diamond-cubic Ge [Fd-3m, #227], Al<sub>Ge</sub>–Sb<sub>Ge</sub>, at the measured lattice, charge 0, atom: Sb with 3 Ge at 2.61 Å and 1 Al at 2.63 Å, part of the defect; PBEsol ΔSCF on r2SCAN geometries (remark: such values missed their lab check, which had only other elements; one k-point can split like atoms by about 0.3 eV); Sb 3d core-level binding energy shift relative to substitutional Sb on the Ge site in charge state +1 -0.43 eV